Simulation summary

r2SCAN+rVV10 run on α-cristobalite SiO2(101) surface with a single-silanol density of 4.9 nm⁻², reaction La-O-H* + Hf(NMe2)4 → La-O-Hf(NMe2)3* + HNMe2 (next cycle's ligand exchange; following O-H* + LaCp3 → O-La(C5H5)2* + CpH and then O-La(C5H5)2* + H2O → O-La(C5H5)(OH)* + CpH and then O-La(C5H5)(OH)* + H2O → O-La(OH)2* + CpH; the grafted La is bonded to two O and two OH of the surface), surface supercell of 1.63 nm² finished: Bader charge on the reacting O atom in the transition state = -1.31 e, Bader charge on the reacting H atom in the transition state = 0.56 e, Bader charge on the reacting Hf atom in the transition state = 2.48 e, Bader charge on the reacting N atom in the transition state = -1.24 e
r2SCAN+rVV10 run on amorphous HfO2 surface bearing 6.7 OH groups per nm², reaction O-[C3H9Si]* + Hf(NEtMe)4 → O-Hf(NEtMe)3* + [C3H9Si]NEtMe (Hf(NEtMe)4 = tetrakis(ethylmethylamido)hafnium) at a full inhibitor layer of (dimethylamino)trimethylsilane (bound by SiMe3(NMe2) + H* → SiC3H9* + C2H7N; 2.5 per nm²), supercell area of 1.19 nm² (remark: one patch of a glass that a learned potential made) finished: Bader charge on the reacting O atom in the transition state = -1.39 e, Bader charge on the reacting Si atom in the transition state = 3.07 e, Bader charge on the reacting Hf atom in the transition state = 2.46 e, Bader charge on the reacting N atom in the transition state = -1.26 e
r2SCAN+rVV10 run on amorphous Al2O3 with 7.2 OH per nm², reaction CHO2* + H* → H2 + CO2* at a full inhibitor layer of HCOOH (bound by HCOOH + OH* → CHO2* + H2O; 4.5 per nm²), 1.11 nm² cell (remark: one patch of a glass that a learned potential made; the slab has a lower form) finished: Bader charge on the reacting O atom in the transition state = -1.58 e, Bader charge on the reacting C atom in the transition state = 2.20 e